Computed values

Within PBEsol at r2SCAN's lattice, vanadium on the Si site neighboring a Si-on-C antisite defect in 4H-SiC (4H host, defect with charge +3 and Cs point-group symmetry) is found to have a minimum Si-C bond distance at the defect site of 1.772 Å. Within r2SCAN+rVV10, a Si atom (bonded to C and 3 Cl, and to O of the surface) of intact adsorbed Si(nPr)Cl3 on anatase TiO$_2$(001) hydroxylated to 4.7 terminal OH groups/nm² (surface coverage 0.78 nm⁻²) (remark: the real surface's full reconstruction is left out) is found to have an interatomic distance between bonded Si and C atoms of 1.87 Å, a shortest Si-Cl bond distance of 2.05 Å, a longest Si–Cl bond length of 2.36 Å, a r(Si_ads–O_surf) of 1.66 Å and a height above the topmost non-hydrogen atom of the adsorbate-free surface of 1.0 Å. A Si atom (in C3H9Si; bonded to 3 C, and to C of the surface) of the adsorbed product of the step C-H* + SiMe3(NMe2) → C-SiMe3* + HNMe2 on diamond(111):H with one H bonded to every top-layer C (surface coverage 1.14 nm⁻²) was studied in r2SCAN+rVV10 (remark: the product may have lower forms), where its interatomic distance between bonded Si and C atoms equals 1.90 Å, its r(Si_ads–C_surf) equals 2.06 Å and its height above the topmost non-hydrogen atom of the adsorbate-free surface equals 2.2 Å.